[CCSD(T)//PBE0-D3(BJ)] the gas-phase reaction Zr(NMe2)3(OAc) → Zr(NMe2)3 + OAc (remark: not checked against measurements; the program warned about an electronic state): bond-breaking enthalpy at 298 K = 552.9 kJ mol⁻¹